[r2SCAN on HSE06 geometries] o-HfO2 (Pca2_1, orthorhombic), carbon-titanium pair (C_O–Ti_Hf), charge -1, spin 1/2, on the O site with 3 Hf at a mean 2.10 Å, about C1 symmetry, nucleus: Ti with 1 C at 1.89 Å and 6 O at 2.07 to 2.38 Å, part of the defect, 1.89 Å from the atom with the most spin (remark: this charge is never the stable one; the electron may be partly the host's own): net spin on the atom (in its Voronoi cell) = 0.099 electrons
[r2SCAN on HSE06 geometries] 4H-CSi (P6_3mc, hexagonal), substitutional tantalum impurity at the silicon site (Ta_Si), 4H polytype, charge -1, spin 1, on the quasi-cubic site of Si, about C3v symmetry, nucleus: Si with 4 C at 1.86 to 1.91 Å, 3.31 Å from the atom with the most spin, mean of 3 alike: net spin on the atom (in its Voronoi cell) = 0.019 electrons